With r²SCAN+rVV10, we obtain for the reaction Ru(tmm)(CO)3 → Ru(tmm)(CO)2* + CO* (Ru(tmm)(CO)3 = tricarbonyl(trimethylenemethane)ruthenium) at a full inhibitor layer of diethyl sulfide (bound by Et2S → C4H9S* + ½ H2; 2.7 per nm²) on clean copper (111) surface (1.48 nm² supercell) (remark: not checked against measurements; the inhibitors move aside, over an unknown barrier; the top may be a constrained point on the way into the layer) a change in transition-state energy on inhibition, inhibited minus uninhibited, most favourable site on each surface of 1.10 eV.
Calculations on the reaction O-H* + Ta(NtBu)(NMe2)3 → O-Ta(NtBu)(NMe2)2* + HNMe2 (Ta(NtBu)(NMe2)3 = (tert-butylimido)tris(dimethylamido)tantalum) at a full inhibitor layer of (dimethylamino)trimethylsilane (bound by SiMe3(NMe2) + H* → SiC3H9* + C2H7N; 2.8 per nm²), less one molecule per cell, on amorphous SiO2 with 4.1 OH per nm² (1.45 nm² cell) with optB88-vdW//r²SCAN+rVV10 (remark: not checked against measurements; includes a rearrangement of the surface; one patch of a glass that a learned potential made; the slab has a lower form) yield a change in transition-state energy on inhibition, inhibited minus uninhibited, most favourable site on each surface of 0.57 eV.